Simulation summary

## AgSbSeS (P4/mmm)
r²SCAN results
Ag-4d N(EF) per eV per Ag atom: 0.13
Sb-5s N(EF) per eV per Sb atom: 0.015
Sb-5p N(EF) per eV per Sb atom: 0.29
Se-4p N(EF) per eV per Se atom: 0.28
S-3p N(EF) per eV per S atom: 0.11

## ScPtAu2 (I-4m2)
r²SCAN results
L* value: 79
a* value: -1
b*: 2
CIELAB chroma: 3

## Sc4NiPt5 (C2/m)
r²SCAN results
elastic modulus c46: -0.1 GPa

## La2CuZn3Ga4 (P-4m2)
r²SCAN results
(ρλ)_max (worst transport axis): 22.3 ×10⁻¹⁶ Ω m²

## V6AuAl5 (Immm)
r²SCAN results
E_f: -0.4 eV per atom

## Na2Hf2SnSe6 (C2/m)
r²SCAN+rVV10 results
number of electrons in occupied 5d states per Hf atom: 2.6
number of electrons in occupied 5s states per Sn atom: 1.9
tin 5s band centre (filled states only, valence band top at zero): -5.27 eV
number of electrons in occupied 5p states per Sn atom: 1.7
number of electrons in occupied 4p states per Se atom: 4.7
selenium 4p band centre (filled states only, valence band top at zero): -2.85 eV

## Cs2K3PuO6 (C2/m)
r²SCAN+U results
E above hull: 29 meV per atom
crystal density: 4.79 g cm⁻³

## Sc4NiIn12 (Im-3m)
r²SCAN results
main component Vzz of the EFG tensor at Sc: 1.74 ×10²¹ V/m²
EFG asymmetry parameter η at the Sc site: 0.00
Sc quadrupolar coupling constant CQ (absolute value): 9.25 MHz
frequency of the uppermost Sc NQR line: 1.98 MHz
main component Vzz of the EFG tensor at Ni: 0.00 ×10²¹ V/m²

## Y2Pd2Ag3 (C2/m)
r²SCAN results
unscreened plasma frequency: 4.17 eV
RMS Fermi velocity: 5.61 ×10⁵ m/s
ρλ: 17.3 ×10⁻¹⁶ Ω m²
plasma frequency along the direction where it is lowest: 3.30 eV
maximum plasma frequency: 4.70 eV
product of resistivity and electron mean free path along the most favourable axis: 14.2 ×10⁻¹⁶ Ω m²

## Ni5Ir (C2/m)
r²SCAN results
mean atoms-in-molecules (AIM) charge on Ni: 0.11 e
mean atoms-in-molecules (AIM) charge on Ir: -0.54 e

## Sr2ZnSnN (P21/m)
r²SCAN+rVV10 results
L* value: 69
a* value: -3
b*: 5
CIELAB chroma: 6

## FeCo6 (C2/m)
r²SCAN results
D(EF): 0.86 per eV per atom

## MgInGa4 (F-43m)
r²SCAN results
Im ε_inter at ħω = 0.5 eV: 212
Im ε_inter at ħω = 0.75 eV: 158
Im ε_inter at ħω = 1 eV: 81
Im ε_inter at ħω = 1.25 eV: 59
Im ε_inter at ħω = 1.5 eV: 39
Im ε_inter at ħω = 2 eV: 18

## MnIn2SnCl6 (R-3)
r²SCAN+U+rVV10 results
E_f: -1.2 eV per atom

## Hf2ZrTiN4 (P2/m)
r²SCAN results
D(EF): 0.35 per eV per atom

## MnScInTe3 (Pnma)
r²SCAN+rVV10 results
calculated minimum direct band gap: 1.00 eV
calculated Eg (with SOC): 0.74 eV

## chromium phosphorus tetrasulfide (P-1)
r²SCAN+rVV10 results
antiferromagnetic transition temperature: 19 K
MFA critical temperature Tc: 144 K
asymptotic Curie temperature: 139 K
magnon bandwidth: 48 meV
max. magnon speed: 1.5 km/s
experiment: CrPS4 (C2/m): Néel temperature = 36 K (bulk, A-type, approximate)

## BaSrBiSbO6 (P-1)
r²SCAN with spin–orbit coupling results
magnitude of the valence-band spin splitting: 0.00 meV
spin-splitting parameter α of the valence band: 0.00 eV Å
CB spin splitting: 0.00 meV
spin-splitting strength α in the conduction band: 0.00 eV Å

## Cr2MnIrN (Pmm2)
r²SCAN results
shortest Cr–N distance: 1.94 Å
shortest Mn–N distance: 1.96 Å
shortest Mn–Ir distance: 2.68 Å

## C7H14N4O3 (P-1)
r²SCAN+rVV10 results
effective mass of holes in a direction inclined at 3° to [101]: 3.8 m₀
effective mass of holes in a direction inclined at 7° to [110]: 29 m₀
effective mass of holes in a direction inclined at 9° to [011]: 36 m₀

## C6H20N6O8Pt (P-1)
r²SCAN+rVV10 shifted to the HSE06 gap results
n (λ = 589 nm, E at 27° to c): 1.60
index of refraction at 52° to the a-axis for a wavelength of 589 nm: 1.65
index of refraction at 38° to the a-axis for a wavelength of 589 nm: 1.82

## LaAm3N4 (Cmmm)
r²SCAN results
D(EF): 0.58 per eV per atom

## AcBiTiO6 (P-31c)
r²SCAN results
volume: 15 Å3/atom

## HfZrCSb (P-3m1)
r²SCAN results
shortest Hf–C distance: 2.31 Å
shortest Zr–C distance: 2.33 Å
shortest Hf–Sb distance: 2.98 Å